DFT-r2SCAN run on Sr3ZrGe2O9 [P-3m1] finished: shear modulus of elasticity = 116 GPa, Young's modulus E = 286 GPa
r2SCAN, against HSE06's band edges run on O3RhSc [P2_1/c], Mg on the Sc site finished: energy of the defect's acceptor level (E_VBM = 0) = 0.40 eV, ionization energy of the deepest defect level, measured from the nearer band edge = 0.40 eV
DFT-r2SCAN run on BPt24Sc8 [Pm-3m], neutral Sc vacancy finished: vacancy-induced change in total magnetic moment = 0.00 μ_B
r2SCAN+rVV10 run on F6Li2V [P2/m] (remark: the magnetic order is undecided) finished: net spin moment = 0.11 Bohr magnetons per atom
DFT-r2SCAN run on BaKNb5O9 [P4mm] finished: density = 6.19 g/cm^3, energy relative to competing phases = -2 meV/atom, E_coh = 6.49 eV per atom, density of states at the Fermi energy = 0.19 per eV per atom
DFT-r2SCAN run on Mn4Rh3Te4 [P-43m] finished: calculated bandgap energy = 0.00 eV
r2SCAN+rVV10 run on KTe4 [P21/c] finished: density = 4.79 g/cm^3, E_coh = 2.56 eV per atom
DFT-r2SCAN run on Cu8NiIn7Te16 [P-4] finished: max. atomic moment = 1.08 μ_B, magnetization = 0.00 T, abs(P(E_F)) = 0.00 %, energetic preference for ferromagnetism over the lowest-lying alternative ordering = -31 meV per magnetic atom
DFT-r2SCAN run on Zn3(BO3)2 (zinc orthoborate) [Pnnm], (011)-oriented surface finished: E_vac − E_VBM = 6.44 eV
DFT-HSE06 run on Ga4In2S5Se [Cc] finished: calculated bandgap energy = 2.21 eV
DFT-r2SCAN run on NZn3Zr3 [Fd-3m], He at an interstitial site finished: binding energy of a single interstitial He atom = -2.72 eV, relaxation volume of one He interstitial = 3.0 Å^3, net spin moment change of the simulation cell after inserting one helium atom = 0.00 μ_B
DFT-r2SCAN run on Ga2MgRu [P2_1/c] finished: cell volume per atom = 16.5 Å^3/atom
DFT-PBEsol run on Th2Cr2C3 [C2/m], (001) surface, no spin finished: work function = 2.44 eV
r2SCAN+rVV10 run on S2TaTe4 [P1] finished: ΔE_f = -0.50 eV per atom
DFT-r2SCAN run on CdPt2Ti [Pmmn], (001)-oriented surface (remark: on (001), next to Pt and Ti) finished: r²SCAN co-adsorption energy of adjacent H2 fragments = -0.32 eV
r2SCAN+rVV10 run on Te6Tl2Zn5 [Pm] finished: net spin moment = 0.00 Bohr magnetons per atom